Calculations on Mg4VO5 in I4/m with r2SCAN+D3(BJ)-ATM (remark: not the ground state) yield a volume per atom of 9.4 Å^3/atom.
Calculations on Zr2Co2Al in Immm, no. 71 with HSE06 (remark: doubtful: it includes the strain energy of another functional's geometry) yield an enthalpy of formation of -0.24 eV/atom.
With HSE06, we obtain for a neutral Zn-on-Ca antisite in Ca2Zn6Si3 in P31m (33-atom cell, from the pure elements) (remark: doubtful: it includes the strain energy of another functional's geometry) a ΔE_f of 3.13 eV.
Calculations on Ga5PSb4 in Imm2, no. 44 with PBEsol yield a bulk modulus of 56 GPa.
With LAK, we obtain for Ba5S4Te in I4/m, no. 87 (remark: doubtful: it includes the strain energy of another functional's geometry) an enthalpy of formation of -2.32 eV/atom.
With PBEsol, we obtain for Sc6O5 in C2/m a lowest zone-centre optic mode frequency (negative when imaginary) of 197.8 cm⁻¹.
Calculations on a neutral hafnium monovacancy in HfSTe in P21/m, no. 11 (24-atom cell, chemical potentials of the pure elements) with r2SCAN+D3(BJ) yield a ΔE_f of 5.24 eV.
With r²SCAN, we obtain for HfZr3O in Pm-3m, no. 221 a bulk modulus of 135 GPa.
Calculations on ZrNi2Cu3 in Cmmm, no. 65 with r²SCAN yield a N(E) within ~0.4 eV of E_F of 0.582 states/eV per atom.
With PBEsol, we obtain for a lutetium atom occupying a magnesium lattice site in rocksaline MgMoN2 (1 in every 8 substituted) an energy of substitution of 0.19 eV.
Calculations on a neutral tantalum monovacancy (site 2 of 2) in V3Ta2NbC6 in P4mm, no. 99 (48-atom cell, chemical potentials of the pure elements) with r²SCAN yield a ΔE_f of 5.26 eV.
With PBEsol, we obtain for Pb4Se3Te(100) surface in Imm2, no. 44 (12.4 Å thick layer) a ⟨d_NN⟩ of 2.920 Å, a slab thickness between the outermost nuclei of 9.868 Å and a shortest interatomic distance of 2.853 Å.